1. atomic N adsorbed on AlN(10-10), with one NH2 on each top Al and one H on each top N, θ = 1.08 nm⁻²: r2SCAN+rVV10 (remark: at best metastable, as a reacted form is lower in r2SCAN+rVV10) shortest non-bonded adsorbate N to surface H distance 2.42 Å